Computed values

At the r2SCAN meta-GGA level, NiTiN2 (space group I4_1/amd) shows an effective hole mass mh* along the direction of largest mass of 4.50 mₑ, a DOS effective mass md* for holes of 1.50 mₑ, a VB1–VB2 splitting at the VBM of 0.38 eV and a smallest energy separation to the next band among states near the valence band maximum of 0.10 eV.
According to r²SCAN+rVV10, AcOCl (actinium oxychloride) (space group P4/nmm) has an effective hole mass mh* along the direction of largest mass of 14.15 mₑ, a DOS effective mass md* for holes of 12.65 mₑ, a VB1–VB2 splitting at the VBM of 0.40 eV and a smallest energy separation to the next band among states near the valence band maximum of 0.00 eV.
According to r²SCAN+D4, P4S16 (space group P-1) has an effective hole mass mh* along the direction of largest mass of 14.25 mₑ, a DOS effective mass md* for holes of 4.35 mₑ, a VB1–VB2 splitting at the VBM of 0.20 eV and a smallest energy separation to the next band among states near the valence band maximum of 0.10 eV.
According to r2SCAN meta-GGA, La3YO6 (space group Pm) has an effective hole mass mh* along the direction of largest mass of 8.25 mₑ, a DOS effective mass md* for holes of 4.25 mₑ, a VB1–VB2 splitting at the VBM of 0.34 eV and a smallest energy separation to the next band among states near the valence band maximum of 0.13 eV.